Computed values

DFT (r2SCAN) run on NiSi₂U (No. 63) finished: largest atomic moment = 2.25 μB, magnetisation = 0.00 T, size of the spin polarisation at Fermi level = 0.00 %, lead of parallel spins over the best other order = -49 meV per magnetic atom [measured: saturation moment per atom = 0.28 μB (CeNiSi2 type)]
DFT (r2SCAN) run on Sr2Ca2NiFeMo2O12 (P21/c) finished: largest atomic moment = 3.67 μB, magnetisation = 0.10 T, size of the spin polarisation at Fermi level = 100 %, lead of parallel spins over the best other order = -21 meV per magnetic atom
DFT (r2SCAN) run on Ge₂Si₁₃Ti₃₃ (No. 22) finished: largest atomic moment = 0.35 μB, magnetisation = 0.00 T, size of the spin polarisation at Fermi level = 1 %
DFT (r2SCAN) run on LaMnO₆Ti₂ (No. 137) (remark: the magnetic order is undecided) finished: largest atomic moment = 4.15 μB, magnetisation = 0.10 T, size of the spin polarisation at Fermi level = 88 %, lead of parallel spins over the best other order = -4 meV per magnetic atom
DFT (r2SCAN) run on O₄Ru₂Sr (No. 11) (remark: the magnetic order is undecided) finished: largest atomic moment = 0.76 μB, magnetisation = 0.26 T, size of the spin polarisation at Fermi level = 100 %, lead of parallel spins over the best other order = 1 meV per magnetic atom
DFT (r2SCAN) run on Nb6AsSeS6 (Pm) finished: largest atomic moment = 0.95 μB, magnetisation = 0.01 T, size of the spin polarisation at Fermi level = 12 %
r2SCAN+rVV10 run on CsNi₁₀Sn₂Te₄ (No. 123) (remark: the magnetic order is undecided) finished: largest atomic moment = 0.13 μB, magnetisation = 0.03 T, size of the spin polarisation at Fermi level = 12 %, lead of parallel spins over the best other order = 0.0 meV per magnetic atom
r2SCAN+U run on MnO₆Ti₂ (No. 60) (remark: the magnetic order is undecided) finished: largest atomic moment = 2.59 μB, magnetisation = 0.39 T, lead of parallel spins over the best other order = 0.0 meV per magnetic atom